First-principles data

At the RPBE level, S substituting for Ni at the coincidence interface of Si-terminated NiSi2(111) with O-terminated α-quartz SiO2(0001) (one solute per 0.88 nm² of interface, lattice-matched at 7:4 surface cells with a 19.1° twist, mismatch strain of 2.4% and 2.4% taken up by SiO₂) (remark: not checked against measurements; an idealized interface, with no sites tried inside the SiO2; the partner has distorted; may depend strongly on the coverage; the solute relaxes over 1 Å off that site) shows a segregation energy at the most stable site, relative to a substitutional site in bulk NiSi₂ (negative = favorable segregation) of -3.88 eV.

At the RPBE level, Sb on a Si site at the Si-terminated NiSi₂(111)/N-terminated TiN(111) coincidence interface (one solute per 0.88 nm² of interface, lattice-matched at 7:12 surface cells with a 10.9° twist, mismatch strain of -2.8% and -2.8% taken up by TiN) (remark: not checked against measurements; an idealized interface, with no sites tried inside the TiN) shows a segregation energy at the most stable site, relative to a substitutional site in bulk NiSi₂ (negative = favorable segregation) of -1.16 eV.

According to RPBE, Ru substituting for Ni at the Σ5 (310)[001] symmetric tilt grain boundary in fluorite NiSi₂ (area per solute atom of 0.92 nm²) (remark: not checked against measurements) has a segregation energy at the most stable site, relative to a substitutional site in bulk NiSi₂ (negative = favorable segregation) of 0.05 eV.